First-principles data

compound  symmetry  system  theory  remark  magnetization M [Bohr magnetons per atom]  measured
BaMnPBi  I4/mmm, no. 139  -1.5% uniaxial strain along [001]  GGA-PBE  not the ground state  0.93  -
MnCl2  C2/m, no. 12  -  optB88-vdW  -  0.00  -
Ru5Ir3Ag2  Cmmm, no. 65  -  GGA-PBE  -  0.16  -
CoAg2Al5  P-3m1  +1.6% uniaxial strain along [0001], other dimensions held  MS2  -  0.13  -
NdNi2Ge2  I4/mmm, no. 139  -  GGA-PBEsol  -  0.71  -
MnRh2NiAl4  Cmmm, no. 65  -  GGA-PBEsol  -  0.12  -
CsCuVN2  P-4m2, no. 115  on the lattice of RbCuVN2  GGA-PBEsol  -  0.07  -
Fe3Si  Fm-3m, no. 225  -  LDA (VWN)  -  1.10  saturation moment per atom = 1.27 μB (D0_3, 6.5 K, bulk, prepared at 800 C)
CoFe  Pm-3m, no. 221  +3% uniaxial strain along [111]  RPBE  -  2.28  unstrained CoFe (ordered CsCl type, Pm-3m): saturation moment per atom = 2.5 μB (298 K, atomically ordered, approximate value)
NaVO2  R-3m, no. 166  -1.5% biaxial strain in the (001) plane  PBE+U  not the ground state  0.50  -
BaCo2As2  I4/mmm  -  GGA-PBE  -  0.17  -
W3FeB8  P3m1, no. 156  -  r²SCAN  -  0.13  -